formula	space group	case	method	remark	result	experiment
BaCaGe	Pnma	(100) surface, 4.2 Å film	PET-MAD-S 1.6 (machine-learned potential)	-	surface energy σ 0.52 J/m²	-
hexagonal Ru₄Pt	P6₃/mmc	(10-10) face, thickness t = 7.0 Å	r²SCAN+rVV10+SOC	-	workfunction 5.10 eV	-
YScO3	R3	neutral Sc vacancy (site 2 of 2), 30-atom cell	r²SCANh	-	computed largest eigenvalue gap in the neighborhood of the Fermi level 3.280 eV; computed energy gap between occupied and unoccupied states 1.222 eV; net magnetic moment of the simulation cell (spin only) 3 Bohr magnetons; highest spin moment of any atom 0.888 Bohr magnetons	YScO3 (amorphous): band gap 6.0 eV (film)
CdTiTeO6	P312	-	HSEsol	doubtful	orientationally averaged effective hole mass (harmonic average) 1.745 m₀	-
monoclinic InGaAl₃O₈	Cm	-	GGA-PBEsol	-	V/N 10.4 A^3/atom	-
delta′-dititanium nitride	-	lanthanum atom occupying a titanium lattice site, 1 in every 20 substituted	r²SCAN	doubtful	substitutional energy 3.45 eV	-
cubic SrSnF₆	Fm-3m	(001) face, thickness t = 17.5 Å	r²SCAN+D3(BJ)	-	EA 3.44 eV	-
Y2NiAl4Si2	I4/mmm	-	GGA-PBEsol	-	GH 70.51 GPa; Hill-averaged Young's modulus 171.7 GPa; elastic stiffness coefficient c11 193.2 GPa; elastic stiffness coefficient c12 55.86 GPa; elastic stiffness coefficient c13 47.47 GPa; elastic stiffness coefficient c33 225.5 GPa	-
Ti3GaAl2	C2/m	-	SevenNet-0 (machine-learned potential)	-	formation energy -0.49 eV per atom	-
hexagonal Co₂PdNi	P-6m2	(11-20) face, thickness t = 5.1 Å	PBEsol+DMFT	-	largest screened d-shell local moment in the paramagnetic phase 1.671 Bohr magnetons; largest instantaneous d-shell magnetic moment 1.902 Bohr magnetons; mass enhancement factor 4.392	-
ScZrPtPd	-	(110) film, about 9 Å thick, with Cu for the outermost Pd	r²SCAN	-	density of states N(E) averaged over approximately EF ± 0.2 eV 0.802 states/eV per atom	-
cubic NbVF₆	Fm-3m	zirconium atom occupying a niobium lattice site, 1 in every 4 substituted	r²SCAN+rVV10	not the ground state	substitutional energy -4.22 eV	-
trigonal BaCaAu₂As₂	P-3m1	(11-20) face, thickness t = 11.1 Å	HSEsol+SOC	-	ionization energy 3.69 eV	-
tetragonal HfZrMo	I4mm	(100) face, thickness t = 6.7 Å	HSEsol	-	computed E_gap 0.00 eV	-
B2 PdAl	-	germanium atom occupying an aluminum lattice site, 1 in every 16 substituted	optB88-vdW	-	density of states N(E) averaged over approximately EF ± 0.4 eV 0.341 states/eV per atom	-
AlB3P4	R3m	S substituting for P (site 3 of 4), 1 in 16	MACE-MPA-0 (machine-learned potential)	-	substitutional energy -0.76 eV	-